We ran ωB97M-V//ωB97X-D3(BJ) on the gas-phase oxidative addition WCp2 + HBr → WHCp2Br (remark: this method missed its lab check on transition metals' reaction enthalpies; strong spin-orbit coupling is left out) and found that its Δ_rH(298 K) is -232.1 kJ/mol, its ΔG_rxn (100 °C, 1 bar) is -171.5 kJ/mol, its ΔG_rxn (200 °C, 1 bar) is -155.3 kJ/mol, its ΔG_rxn (300 °C, 1 bar) is -139.2 kJ/mol and its ΔG_rxn (400 °C, 1 bar) is -123.1 kJ/mol.
We ran PW6B95-D3(BJ)//ωB97X-D3(BJ) on the gas-phase silylation Co(EtCp)2 + SiH4 → Co(EtCp)(SiH3) + EtCpH (EtCpH: 1-ethylcyclopentadiene) (remark: not checked against measurements) and found that its Δ_rH(298 K) is 150.0 kJ/mol.
When the gas-phase ligand exchange Ti(CH3)2CpCl + Al(CH3)3 → Ti(CH3)3Cp + Al(CH3)2Cl is calculated with r2SCAN-D4//ωB97X-D3(BJ) (remark: not checked against measurements), the Δ_rH(298 K) is 34.5 kJ/mol.
When the bimolecular gas-phase abstraction step CF₃ + Sn(CH₃)₄ → CHF₃ + Sn(CH₂)(CH₃)₃ is calculated with CCSD(T)//ωB97X-D3(BJ), the Δ_rH(298 K) is -19.3 kJ/mol.
When the gas-phase reaction Sc(OH)Br₂ + H₂O → Sc(OH)₂Br + HBr is calculated with PW6B95-D3(BJ)//ωB97X-D3(BJ) (remark: the same calculation in ωB97M-V missed its lab check on transition metals' reaction enthalpies), the Δ_rH(298 K) is 37.6 kJ/mol.
We ran r2SCAN-D4//ωB97X-D3(BJ) on the gas-phase protolysis Al(CH3CH(CH3)O)(CH3)(OH) + H2O → Al(CH3CH(CH3)O)(OH)2 + CH4 and found that its Δ_rH(298 K) is -135.0 kJ/mol.
We ran CCSD(T)//ωB97X-D3(BJ) on the gas-phase ligand exchange GaH(CH3)2 + AlH3 → GaH2(CH3) + AlH2(CH3) (remark: not checked against measurements) and found that its Δ_rH(298 K) is -6.9 kJ/mol.
When the gas-phase protolysis MoCl4 + CH3SH → Mo(CH3S)Cl3 + HCl is calculated with PBE0-D3(BJ)//ωB97X-D3(BJ) (remark: the same calculation in ωB97M-V missed its lab check on transition metals' reaction enthalpies), the Δ_rH(298 K) is 6.2 kJ/mol.
When the ligand-exchange reaction Si(CH₃)₃(N(CH₃)₂) + SiCl(CH₃)₃ → SiCl(CH₃)₂(N(CH₃)₂) + Si(CH₃)₄ in the gas phase is calculated with r2SCAN-D4//ωB97X-D3(BJ) (remark: not checked against measurements), the Δ_rH(298 K) is -8.7 kJ/mol.
We ran PBE0-D3(BJ)//ωB97X-D3(BJ) on the gas-phase protolysis Ti(CH3)(NH2)Cp2 + NH3 → Ti(NH2)2Cp2 + CH4 (remark: the same calculation in ωB97M-V missed its lab check on transition metals' reaction enthalpies) and found that its Δ_rH(298 K) is -55.8 kJ/mol.
When the gas-phase protolysis Ru(C2H5)Cp(CO)2 + HBr → Ru(C2H5)Br(CO)2 + CpH is calculated with PBE0-D3(BJ)//ωB97X-D3(BJ) (remark: the same calculation in ωB97M-V missed its lab check on transition metals' reaction enthalpies), the Δ_rH(298 K) is 78.2 kJ/mol.
When the gas-phase protolysis Rh(CH2CHCH2)(CO)2 + PH3 → Rh(PH2)(CO)2 + CH3CHCH2 is calculated with ωB97M-V//ωB97X-D3(BJ) (remark: this method missed its lab check on transition metals' reaction enthalpies), the Δ_rH(298 K) is 74.4 kJ/mol, the ΔG_rxn (100 °C, 1 bar) is 58.4 kJ/mol, the ΔG_rxn (200 °C, 1 bar) is 54.0 kJ/mol, the ΔG_rxn (300 °C, 1 bar) is 49.6 kJ/mol and the ΔG_rxn (400 °C, 1 bar) is 45.3 kJ/mol.